Calculated properties

Q: What does HSE06 give for N on O's site in monoclinic ZrO2 [P21/c] (on the O site with 3 Zr neighbours at a mean 2.09 Å, net spin 1 μB at charge +4 and 0 μB at charge +3, in a metastable form at charge +3) (remark: it has rearranged away from the named sites; one charge is never the lowest (negative U); the host also self-traps holes; such barriers missed their lab check, and real ones can be far lower)?
A: The Marcus capture barrier (hole capture at charge +3) is 0.00 eV.

Q: What does RPBE//rev-vdW-DF2 give for the reaction CH3CH2I* → CH3CHI* + H* on Ru(0001) precovered with 1.3 PhEt per nm² (1.59 nm² cell, PhEt: ethylbenzene) (remark: not checked against measurements; an adsorbed state may be short-lived)?
A: The reaction energy (each species adsorbed separately) is 1.58 eV.

Q: What does optB88-vdW on rev-vdW-DF2 geometries give for an ordered monolayer of the carboxylic acid C7H6O2 (R-COOH → RCOO* + ½ H2, R = phenyl) on bare Ti(0001) (4.49 molecules per nm², 2 per cell) (remark: not checked against measurements; r2SCAN+rVV10's magnetism here may be an artefact; noisy by about 0.05 eV)?
A: The work function of the uncoated surface is 4.58 eV.

Task: estimate the BEEF-vdW on rev-vdW-DF2 geometries result for an ordered monolayer of the phosphonic acid C8H19O3P (R-PO(OH)2 → RPO3H* + H*, R = octyl, H* on a surface anion) on bare α-Al2O3(1-102) (2.74 molecules per nm², 2 per cell) (remark: not checked against measurements; protons moved, so the layer isn't quite the equation's product).
Answer: reaction energy per molecule (from the uncoated surface and the gas, negative if favourable) -4.01 eV

Q: What does r2SCAN with semicore states give for an O atom (bonded to 1 In, 2 Ga and 1 Zn at 1.88 to 2.22 Å) in amorphous In-Ga-Zn oxide (In:Ga:Zn = 1:2:1) (defect-free, quenched sample 8) (remark: such values missed their lab check; a learned potential made the glass)?
A: The quadrupole coupling C_Q of ¹⁷O is 2.25 MHz.

Q: What does DD-RSH-CAM give for Ruᵢ in sphalerite-type cadmium telluride (remark: a lower state may be missing; this method missed its lab check)?
A: The highest stable charge is 2 e and the lowest stable charge is 0.00 e.

Task: estimate the optB88-vdW//rev-vdW-DF2 result for an adlayer of CH₃ on Al/Cu-terminated θ-CuAl₂(101) (slab area 1.41 × 10⁻¹⁴ cm² per cell) (remark: not checked against measurements; at best metastable in rev-vdW-DF2).
Answer: mean adsorption energy per adsorbate (negative if bound) (8.5 per nm²) -1.91 eV and mean adsorption energy per adsorbate (negative if bound) (9.9 per nm²) -1.79 eV

Q: What does optB88-vdW//rev-vdW-DF2 give for ScCp3 adsorbed on Al/Sc-terminated Al3Sc(111) precovered with 6.9 H per nm² (slab area 2.03 × 10⁻¹⁴ cm² per cell) (remark: the same calculation in rev-vdW-DF2 missed its lab check on clean surfaces; the surface itself rearranges; the search may have missed a lower arrangement of the layer)?
A: The adsorption energy (negative if bound) is -1.10 eV and the change in adsorption energy from the clean surface (positive if weaker) is 0.41 eV.

Q: What does LAK on r2SCAN geometries give for an O atom (bonded to 3 Ga; to 2 Ga without the defect; 3.50 Å from the defect) at interstitial H (charge +1; as a hydroxyl; nearest metals Ga at 2.3 Å, Ga at 2.5 Å, Ga at 2.6 Å, Ga at 2.7 Å and Ga at 2.9 Å) in amorphous In-Ga oxide (In:Ga = 1:5) (remark: such values missed their lab check; a learned potential made the glass)?
A: The quadrupole coupling C_Q of ¹⁷O is 5.79 MHz.

Q: What does r2SCAN give for a Ga atom (bonded to 6 O; to 5 O without the defect; 3.89 Å from the defect) at an O vacancy holding one H (charge -1; as H on metal; the missing O was bonded to 2 In and 2 Ga; nearest metals Ga at 1.8 Å, In at 2.4 Å, Ga at 2.5 Å, In at 3.1 Å and In at 3.3 Å) in amorphous 2:3:1 indium-gallium-zinc oxide (remark: not checked against measurements; a learned potential made the glass; it may ionize in a larger cell; metals trap two of the electrons, and in HSE06 such forms are almost never as stable as charge +1; without the cell's charged background, about 0.2 eV higher per unit of positive charge; with the core hole its sign may differ)?
A: The initial-state Ga 1s binding-energy shift (relative to its element's mean in the defect-free film) is 0.33 eV and the initial-state Ga 1s binding-energy shift (relative to the same atom without the defect) is 0.57 eV.

Q: What does r2SCAN give for an ordered alloy with Ta substituting for 1 of 16 W atoms in tungsten [Im3̄m, No. 229] (uncharged W₁₅Ta ordered cell, symmetry Pm-3m, pulled along [100] under uniaxial stress)?
A: The strain energy (at 1% tensile strain) is 2.2 meV/atom, the strain energy (at 2.5% tensile strain) is 13.4 meV/atom, the strain energy (at 5% tensile strain) is 49.5 meV/atom, the strain energy (at 7.5% tensile strain) is 102.0 meV/atom, the strain energy (at 10% tensile strain) is 166.8 meV/atom and the strain energy (at 12.5% tensile strain) is 237.9 meV/atom.

Q: What does HSE06-D3(BJ)//r2SCAN+rVV10 give for the reaction Al(OiPr)2* + F* + iPrOH(g) → Al(OiPr)3* + HF(g) at the added Al atom (originally bonded to 5 F) on α-AlF3(01-12) with one added AlF3 unit (1.92 nm² cell) (remark: not checked against measurements)?
A: The reaction energy of the ligand's uptake is 0.25 eV.

Task: estimate the r2SCAN+rVV10 result for a free-standing α-Al₂O₃(0001) slab (corundum, R3̄c) with 7 cation layers (Miller indices for a 4.8 × 4.8 × 13.0 Å cell, 2×2 supercell, unpassivated, 2 Ca_Al + 1 V_O per 78 Å² cell, dopants in the surface cation layer) (remark: this method missed its lab check; includes a lasting rearrangement of the host with the dopants in the middle).
Answer: segregation energy from the film's middle (negative if favorable) -1.815 eV per Ca

Task: estimate the HISS result for W on Hf's site next to a vacancy of O in monoclinic HfO2 [P21/c] (on the O site with 3 Hf neighbours at a mean 2.08 Å, net spin 2 μB at charge +2 and 1 μB at charge +1, in a metastable form at charge +2 and +1) (remark: such values missed their lab check).
Answer: relaxation energy (charge +2, from the geometry of charge +1) 1.02 eV, Huang Rhys factor (charge +2, from the geometry of charge +1) 37, effective phonon energy (charge +2, along the +2/+1 configuration coordinate) 22 meV, relaxation energy (charge +1, from the geometry of charge +2) 1.11 eV, Huang Rhys factor (charge +1, from the geometry of charge +2) 40 and effective phonon energy (charge +1, along the +2/+1 configuration coordinate) 23 meV

Task: estimate the TASK result for a regular Si-Si bond with added H and OH near the interface of Si4O5N2 on Si(001) (0.1 Å from interface 2 on the amorphous Si₄O₅N₂ side) (remark: one site in one model; shallow levels aren't counted; a lower structure may be missing; its depth differs with its charge).
Answer: stable charge across the gap of Si 0.00 e

Q: What does r2SCAN+rVV10//rev-vdW-DF2 give for the Al(C₂H₅)F* → Al(C₂H₅)* + F* step on Al-terminated D0₂₃-ZrAl₃(110) (remark: the same calculation in rev-vdW-DF2 missed its lab check)?
A: The activation barrier from the adsorbed reactant is 0.49 eV.

Q: What does HSE06 give for an adatom of Sn on free-standing monolayer phosphorene (remark: not checked against measurements)?
A: The formation energy when neutral (from α-Sn) is 1.67 eV.

Task: estimate the PBEsol result for the band of the rock of CH3 bonded to N (mixed with the antisymmetric N-C stretch of CH3 bonded to N; the 3rd highest in wavenumber of 3 such; 6 modes per cell) at the reacting site after the step La-O-H* + Hf(NMe2)4 → La-O-Hf(NMe2)3* + HNMe2 (earlier: LaCp3 binds at O-H and loses Cp as CpH, then H2O replaces the grafted group's Cp with OH, releasing CpH (twice)) on (101)-oriented alpha-cristobalite SiO₂ with 4.9 Q3 Si-OH surface sites per nm² (computational cell 1.6 nm² in area) (remark: such values missed their lab check in r2SCAN+rVV10; another conformer than in r2SCAN+rVV10; other bonds also changed, which the equation doesn't show; the product may have lower forms).
Answer: harmonic wavenumber (intensity-weighted mean) 1039 cm-1

Task: estimate the r2SCAN with HSE06 band edges result for N_As in ordered AlSb₀.₁₂₅As₀.₈₇₅ [F4̄3m, No. 216] (ordered alloy, 24g site, 4 Al neighbours at a mean 2.47 Å).
Answer: only stable charge 0.00 e

Q: What does r2SCAN give for the N_Ge-C_Ge complex in diamond-cubic germanium [Fd3̄m, No. 227] (spin state with total moment 1 μB for defect charge 0 and 0 μB for defect charge -1)?
A: The mass-weighted displacement ΔQ between the charge states (0/-1) is 1.39 amu^½ Å and the largest displacement of an atom between the charge states (0/-1) is 0.11 Å.

Task: estimate the PBEsol on rescaled r2SCAN geometries result for the Ru-Cl pair (Ru on Mo's site and Cl on Mo's site) in Mo [Im-3m] (108-site supercell, 3.25 Å apart, on lattice sites 3.15 Å apart, sharing 2 host neighbours) (remark: the same calculation in r2SCAN missed its lab check on indium's pairs in Cu and Ag).
Answer: binding energy (positive if they attract) 0.298 eV

Task: estimate the r2SCAN result for a vanadium-for-Si substitution paired with a C-on-Si antisite defect in 4H-silicon carbide (4H polytype, charge +1, Cs symmetry, local vibrational mode: the 4th highest of 6 found about its light atoms, mostly of atoms other than the defect's C, in a phonon gap) (remark: the defect has a further local mode, which wasn't calculated).
Answer: share of the mode's kinetic energy (on a C 1.67 Å from the defect's C, the higher in share of 2 such) 0.31, share of the mode's kinetic energy (on a C 1.67 Å from the defect's C, the lower in share of 2 such) 0.14, share of the mode's kinetic energy (on a C 1.68 Å from the defect's C) 0.12, share of the mode's kinetic energy (on a C 1.66 Å from the defect's C) 0.08, share of the mode's kinetic energy (on a nearby C, the higher in share of 2 such) 0.04 and share of the mode's kinetic energy (on a nearby V) 0.03

Task: estimate the HSE06 on r2SCAN geometries result for an O atom (bonded to 2 In and 2 Zn; 3.28 Å from the defect) at an O vacancy (charge 0; the missing O was bonded to 2 In and 1 Zn; nearest metals In at 1.6 Å, Zn at 1.6 Å, In at 2.1 Å, Zn at 2.9 Å and Zn at 3.2 Å) in amorphous In-Zn oxide (In:Zn = 1:2) (remark: such values missed their lab check; a learned potential made the glass).
Answer: quadrupole coupling C_Q of ¹⁷O -3.47 MHz

Q: What does RPBE on rescaled r2SCAN geometries give for the V_Si–He complex in pentatitanium trisilicide [P6₃/mcm, No. 193] (He with 2 Ti in its coordination shell, energy to create the vacancy included, uptake from He gas, Si removed to a pure Si reservoir) (remark: not checked against measurements)?
A: The solution energy (without zero-point energy) is 5.23 eV and the solution energy (with zero-point energy from r2SCAN) is 5.31 eV.